First-principles data

[r2SCAN meta-GGA] ordered Ga0.875Al0.125As (F-43m), interstitial Ta atom, chemically ordered alloy: nearest-neighbour Ta–Ga distance, charge state +2 = 2.66 Å, nearest-neighbour Ta–Ga distance, charge state +1 = 2.53 Å, nearest-neighbour Ta–Ga distance, charge state 0 = 2.51 Å